LAK on r²SCAN geometries gives an O atom (neighbours Zn at 1.82 Å (which has 3 O), Ga at 1.84 Å (4 O), Zn at 1.94 Å (4 O); 2.92 Å from the defect) at an O vacancy holding one H (charge -1; as H on metal; the missing O was bonded to 1 Ga and 2 Zn; nearest metals Ga at 1.8 Å, Zn at 2.3 Å, Zn at 2.7 Å, In at 3.1 Å and Ga at 3.8 Å) in amorphous InGaZnO4 of low density (4.75 g/cm³) (remark: such values missed their lab check; a learned potential made the glass; metals trap two of the electrons, and in HSE06 such forms are almost never as stable as charge +1) a quadrupole coupling C_Q of ¹⁷O of 4.15 MHz and a field-gradient asymmetry η of 0.47. LAK on r²SCAN geometries gives an O atom (bonded to 3 In and 1 Zn; to 2 In and 1 Zn without the defect; 3.57 Å from the defect) at an O vacancy (charge +2; the missing O was bonded to 4 In; nearest metals In at 2.2 Å, In at 2.5 Å, In at 2.6 Å, In at 2.6 Å and Zn at 2.9 Å) in a-In-Zn-O (cation ratio In:Zn = 1:3) (remark: such values missed their lab check; a learned potential made the glass) a quadrupole coupling C_Q of ¹⁷O of -2.19 MHz. HISS gives interstitial O in monoclinic HfO2 (P21/c) (net spin 1 μB at charge +1 and 0 μB at charge 0) (remark: this method missed its lab check) a transition level above valence band (+1/0) of 1.34 eV and a transition level below conduction band (+1/0) of 5.23 eV. harmonic transition-state theory on optB88-vdW//rev-vdW-DF2 predicts that the surface dissociation step Hf(NH$_{3}$)Cl$_{2}$* + * → Hf(NH$_{2}$)Cl$_{2}$* + H* on Hf/N-terminated HfN(100) (remark: the same calculation in rev-vdW-DF2 missed its lab check on barriers; the program warned about an electronic state; the barrier may be too low, as DFT didn't follow the whole path) has a log10 of the forward rate constant in s⁻¹ (200 °C) of 6.9, a log10 of the forward rate constant in s⁻¹ (300 °C) of 7.8, a log10 of the forward rate constant in s⁻¹ (400 °C) of 8.4 and a log10 of the backward rate constant in s⁻¹ (300 °C, per site at unit coverages) of -1.7. r²SCAN+rVV10 predicts that the ligand transfer F* + AlCl(CH3)2 → Cl* + AlF(CH3)2, which hands Cl to a top Ga atom (originally bonded to 3 F and 2 O; already with 2 Cl in place of as many F) on fluorinated β-Ga$_{2}$O$_{3}$(010) with 11.6 F/nm² (A = 1.37 nm² per surface cell) (remark: other bonds change too; the ligand ends on another atom; the surface is metastable, as it has a lower form) has a zero-point correction to the reaction energy (from the separated reactants to the separated products) of 0.00 eV. transition-state theory on rev-vdW-DF2//r²SCAN+rVV10 gives the etch step (*O)SiCl3 + HCl(g) + H2O(g) → *OH + H2O(g) + SiCl4(g) (HCl breaking the last Si-O back bond, with H2O as the proton's relay; once the site has reacted with 2 HCl) on a-SiO$_{2}$ (4.1 OH/nm²) (attack on the 1.61 Å bond of the Si with pre-reaction bonds to O (1.61 Å) and Cl (2.01, 2.03, 2.04 Å), in a cell of 1.45 nm²) (remark: r2SCAN+rVV10 missed its lab check on barriers; a proton is already shared or passed in the adsorbed state; one patch of a glass that a learned potential made; one site of one small amorphous model; the products lie above the transition state; the surface is metastable, as it has a lower form) a log10 of the rate constant of crossing the barrier in s⁻¹ (from the adsorbed state, 25 °C) of -9.8, a log10 of the rate constant of crossing the barrier in s⁻¹ (from the adsorbed state, 250 °C) of -0.4 and a log10 of the rate constant of crossing the barrier in s⁻¹ (from the adsorbed state, 600 °C) of 4.6. r²SCAN+rVV10//rev-vdW-DF2 predicts that the reaction Cu(CH$_{3}$NC(CH$_{3}$)NCH$_{2}$)* → Cu* + CH$_{3}$NC(CH$_{3}$)NCH$_{2}$* on Al-terminated θ-CuAl$_{2}$(001) (remark: this method puts whole depositions too far uphill; the surface itself rearranges) has a reaction energy (each species adsorbed separately) of -0.51 eV. detailed balance with unit sticking on rev-vdW-DF2 gives H$_{2}$O(ads) on PtSi(011) (b < a < c setting) with outermost Si layer (remark: this method missed its lab check on binding energies) a log10 of the desorption rate constant in s⁻¹ (200 °C) of 10.4, a log10 of the desorption rate constant in s⁻¹ (300 °C) of 11.2 and a log10 of the desorption rate constant in s⁻¹ (400 °C) of 11.7. HSE06 on r²SCAN geometries gives a Ga atom (bonded to 4 O; 2.37 Å from the defect) at an O vacancy holding two H (charge +2; as one H on metal and a hydroxyl; the missing O was bonded to 2 In, 1 Ga and 1 Zn; nearest metals In at 1.6 Å, Ga at 2.4 Å, In at 2.5 Å, Zn at 2.8 Å and In at 3.7 Å) in amorphous indium gallium zinc oxide with an atomic ratio of In:Ga:Zn = 4:1:1 (remark: such values missed their lab check; a learned potential made the glass) a quadrupole coupling C_Q of ⁷¹Ga of 14.3 MHz. ωB97M-V//ωB97X-D3(BJ) gives the gas-phase dissociation HfCpH2⁻ → HfCpH⁻ + H (remark: not checked against measurements; a ground state's spin is unsure) a dissociation energy at 0 K of 3.18 eV. r²SCAN+rVV10 predicts that GaN (wurtzite), Mg content 8.33% and Hf content 8.33% of cation sites ((0001) epitaxial film, -2% biaxial strain, alloy modeled by one Ga$_{40}$Mg$_{4}$Hf$_{4}$N$_{48}$ SQS) (remark: not checked against measurements) has an electromechanical coupling kt² of 2.1 %. RPBE gives Mo at the Σ7 (321)[-111] symmetric tilt grain boundary in fcc Rh (one solute atom per 0.81 nm²) (remark: the same calculation in r2SCAN missed its lab check) a segregation energy from a substitutional site in bulk Rh (negative if bound) (most stable site) of -0.02 eV. HSE06 on r²SCAN+rVV10 geometries predicts that polar orthorhombic (Pca21) ZrO$_{2}$ with Gd on 6.25% of the cation sites and compensating vacancies on 1.56% of the O sites (in-plane lattice fixed to the polar phase's (111) plane at -1% biaxial strain, most stable orientation of this phase, one Zr$_{30}$Gd$_{2}$O$_{63}$ special quasirandom structure) (remark: not checked against measurements; 4f levels left out) has a calculated band gap (counting any defect levels) of 5.06 eV. rev-vdW-DF2 gives the reaction MoCp2Cl2* + O* → MoCpCl2* + cyclo[CH(O)CHCHCHCH]* on Mo(110) (remark: this method puts whole depositions too far uphill) a reaction energy (each species adsorbed separately) of -1.27 eV. rev-vdW-DF2 predicts that the reaction Ru(C2H5)Cp(CO)2* + O* → Ru(CH3CH)Cp(CO)2* + OH* on Ru(0001) precovered with 7.5 O per nm² (lateral cell area: 1.59 nm²) (remark: this method missed its lab check on clean surfaces' barriers; the clean surface's cell may differ in width) has an energy of the transition state less that on the clean surface, both relative to the gas of 1.57 eV. r²SCAN+rVV10 gives NH3 adsorbed on fluorinated MgO(111), with 13.1 bridging F per nm² (coverage 1.09 per nm², intact) (remark: not checked against measurements) an adsorption energy (negative if bound) of -0.15 eV. rev-vdW-DF2 gives the band of the antisymmetric C-H stretch of CH3 bonded to O (5 modes per cell) at the reacting site after the step O-H* + Hf(OMe)4 → O-Hf(OMe)3* + MeOH on hydroxyl-covered (0001) face of alpha-Al$_{2}$O$_{3}$ with 15.3 bridged OH groups/nm² (A$_{cell}$ = 1.4 nm²) (remark: not checked against measurements; the product may have lower forms) an infrared intensity (per cell, field normal to the surface) of 100 km/mol. RPBE ΔSCF on r²SCAN+rVV10 geometries gives a C atom (bonded to 3 H and C) of intact adsorbed acetic acid on pristine Ir(111) (surface coverage 0.98 nm⁻²) (remark: the hole is probably overscreened in this small cell; a charge-transfer final state, so the main line may lie higher) a core-level C 1s binding energy (from the Fermi level, calibrated to one measured line) of 285.76 eV. harmonic transition-state theory on r²SCAN+rVV10//rev-vdW-DF2 predicts that ligand dissociation (Al(N(CH$_{3}$)$_{2}$)3Cl* → Al(N(CH$_{3}$)$_{2}$)2Cl* + N(CH$_{3}$)$_{2}$*) on the Al/Ir termination of IrAl(110) (remark: the same calculation in rev-vdW-DF2 missed its lab check on barriers; DFT didn't follow the whole path) has a log10 of the forward rate constant in s⁻¹ (200 °C) of 5.2, a log10 of the forward rate constant in s⁻¹ (300 °C) of 6.6, a log10 of the forward rate constant in s⁻¹ (400 °C) of 7.5 and a log10 of the backward rate constant in s⁻¹ (300 °C, per site at unit coverages) of 1.4. optB88-vdW//r²SCAN+rVV10 gives the reaction O-H* + MoO2(acac)2 → O-MoO(OH)(acac)2* (MoO2(acac)2 = bis(acetylacetonato)dioxomolybdenum) on native oxide of molybdenum, modeled as amorphous MoO$_{3}$ with 4.1 OH per nm² (slab cell with a surface area of 1.46 nm²) (remark: r2SCAN+rVV10 missed its lab check on barriers; from a constrained structure, not a true saddle; one patch of a glass that a learned potential made) an activation barrier (from the adsorbed state) of 0.70 eV and a transition-state energy (relative to the separated reactants) of -1.23 eV. RPBE predicts that V2GaC (P63/mmc) has a lattice constant a of 2.9538 Å and a lattice constant c of 12.9716 Å. In the lab, it shows a = 2.93, c = 12.84 Å (MAX phase). transition-state theory on optB88-vdW//r²SCAN+rVV10 predicts that Mo(CO)6 adsorbed on a full inhibitor layer of methanesulfonic acid (bound by MeSO3H → CH3SO3* + ½ H2; 6.1 per nm²), less one molecule per cell, on bare W(110) (1.48 nm² cell, gas at 10 Pa) (remark: not checked against measurements; the reference layer relaxed to a lower form; with estimated vibrations) has a log10 of the equilibrium fractional coverage by the intact molecule, ignoring reactions (250 °C) of -8.2. harmonic transition-state theory on RPBE//rev-vdW-DF2 predicts that the reaction H2* + Cl* → HCl* + H* on Si-terminated TiSi(210) (axes b < c < a) has a log10 of the forward rate constant in s⁻¹ (200 °C, per site at unit coverages) of -1.4, a log10 of the forward rate constant in s⁻¹ (300 °C, per site at unit coverages) of 1.0, a log10 of the forward rate constant in s⁻¹ (400 °C, per site at unit coverages) of 2.7 and a log10 of the backward rate constant in s⁻¹ (300 °C, per site at unit coverages) of 10.5. rev-vdW-DF2 gives adsorbed RuF$_{2}$ + adsorbed H → adsorbed RuF + adsorbed HF on Al-terminated RuAl(100) (remark: this method missed its lab check; only an estimate, as no saddle converged) an activation barrier from the separately adsorbed reactants of 1.59 eV. r2SCAN predicts that a Ga atom (bonded to 5 O; 3.56 Å from the defect) at an O vacancy (charge +2; the missing O was bonded to 1 In and 2 Ga; nearest metals In at 2.1 Å, Ga at 2.3 Å, Ga at 2.5 Å, Ga at 2.6 Å and Ga at 3.5 Å) in amorphous indium gallium zinc oxide with an atomic ratio of In:Ga:Zn = 2:3:1 (remark: such values missed their lab check; a learned potential made the glass) has a quadrupole coupling C_Q of ⁷¹Ga of 14.5 MHz and a field-gradient asymmetry η of 0.71. ωB97M-V//r²SCAN+rVV10 gives H$_{2}$ on clean AlN(10-10) (molecular adsorption, coverage 1.08 nm⁻²) (remark: not checked against measurements; at best metastable, as a reacted form is lower in r2SCAN+rVV10) an adsorption energy (negative if bound) of -0.27 eV. r2SCAN gives tantalum trialuminide (I4/mmm, no. 139) (D0_22 structure) a lattice constant a of 3.833 Å and a lattice constant c of 8.496 Å. LAK on r²SCAN geometries gives P42/mnm SnO$_{2}$ with [Nb_Sn] = 1.1×10²¹ cm⁻³ (4.17% of Sn sites) (periodically repeated neutral dopants, lattice constants fixed at the undoped r2SCAN values, no SOC) (remark: not checked against measurements; one dopant per cell can't show mixed charge states; dopant states pin the Fermi level, so the carrier count is an estimate) a number of free electrons per dopant of 0.10. r²SCAN+rVV10 predicts that Cl-covered Cu(110) at a coverage of 8.4 Cl atoms/nm², starting from the clean surface (A = 0.72 nm² per surface cell) (remark: from a provisional projection) has a mean ICOHP of the intact back bonds to Cu before the modification (surface Cu bonded to 1 Cl of the added atoms) of -0.89 eV and a mean ICOHP of the intact back bonds to Cu after the modification (surface Cu bonded to 1 Cl of the added atoms) of -0.81 eV. CCSD(T)//PBE0-D3(BJ) gives the gas-phase reaction IrCl3 → IrCl2 + Cl (remark: not checked against measurements; spin-orbit coupling is treated only roughly; the program warned about an electronic state) a bond dissociation enthalpy at 298 K of 211.8 kJ/mol. transition-state theory on rev-vdW-DF2//r²SCAN+rVV10 predicts that the etch step (*Si)SiCl3 + HF(g) → *SiH + SiCl3F(g) (HF breaking the last Si-Si back bond) on (111) surface of silicon with one H atop every top-layer Si atom (A = 1.15 nm² per surface cell) (remark: r2SCAN+rVV10 missed its lab check on barriers) has a log10 of the rate of crossing the barrier in s⁻¹ (from the gas at 1 Torr, per free site, 25 °C) of -22.5, a log10 of the rate of crossing the barrier in s⁻¹ (from the gas at 1 Torr, per free site, 250 °C) of -11.7, a log10 of the rate of crossing the barrier in s⁻¹ (from the gas at 1 Torr, per free site, 600 °C) of -5.8, a log10 of the rate constant of crossing the barrier in s⁻¹ (from the adsorbed state, 25 °C) of -16.2 and a log10 of the rate constant of crossing the barrier in s⁻¹ (from the adsorbed state, 250 °C) of -4.4. r²SCAN+rVV10 gives the ligand transfer F* + SiCl4 → Cl* + SiFCl3, which hands Cl to a top Zr atom (originally bonded to 5 F and 3 O) on fluorinated (-111)-oriented slab of monoclinic ZrO$_{2}$ with 18.0 × 10¹⁴ fluorine atoms per cm² (A = 1.33 nm² per surface cell) (remark: this method missed its lab check on barriers; a higher saddle may lie on the way; the starting site has a lower form; the surface is metastable, as it has a lower form) an activation barrier (from the adsorbed state) of 0.91 eV, a transition-state energy (relative to the separated reactants) of 0.46 eV and a reverse barrier (from the adsorbed products) of 0.53 eV.